{"formula": "bare Mo(110)", "case": "reaction [C6H17N2Si]* + Mo(PhEt)2 → [C6H17N2Si]Mo(PhEt)* + PhEt (Mo(PhEt)2 = bis(ethylbenzene)molybdenum) at a full inhibitor layer of bis(dimethylamino)dimethylsilane (bound by SiMe2(NMe2)2 → SiC6H17N2* + ½ H2; 2.0 per nm²), 1.54 nm² cell", "xc": "optB88-vdW//r2SCAN+rVV10", "remark": "not checked against measurements; a structure isn't fully relaxed", "reaction energy (from the separated reactants to the separated products) [eV]": 2.27}
{"formula": "decomposition of adsorbed CF3C(O)2CHC(CF3)O to adsorbed CHC(CF3)O and adsorbed CF3C(O)O on the Ru(0001) surface", "xc": "r2SCAN+rVV10//rev-vdW-DF2", "remark": "not checked against measurements", "reaction energy (each species adsorbed separately) [eV]": -0.66}